We ran r²SCAN+rVV10 on non-polar orthorhombic HfO2 (space group Pbcn) doped with 18.8 cat.% Sb and charge-balanced by oxygen vacancies on 4.69% of oxygen sites (relaxed lattice parameters and positions (zero stress), one Hf26Sb6O61 SQS, no configurational averaging) and found that its ECN of Sb is 4.4, its mean Sb bond length is 2.119 Å, its ECN of Hf is 5.8, its mean Hf bond length is 2.083 Å, its ECN of O is 2.9 and its mean O bond length is 2.089 Å.